Simulation summary

Crystal	Symmetry	Theory	Result
Li3ZrCl7 (lithium zirconium chloride)	Cm	r2SCAN+rVV10 shifted to the HSE06 gap	refractive index at long wavelengths 1.67; electronic permittivity 2.79; refractive index at 589 nm 1.70; birefringence at long wavelengths 0.026; birefringence at 589 nm 0.029; Abbe number 29
CsK2TcBr8	P2/m	r2SCAN+rVV10	mean Bader basin volume (Cs) 38.6 Å³; mean Bader basin volume (K) 20.6 Å³; mean Bader basin volume (Tc) 13.8 Å³; mean Bader basin volume (Br) 35.9 Å³
intermetallic Y5Tl4In	P4/mmm	r2SCAN	magnetisation 0.003 T; spin polarisation at Fermi level -3 %
Ag2Au4Sn3	C2/m	r2SCAN	states at the Fermi level 0.32 per eV per atom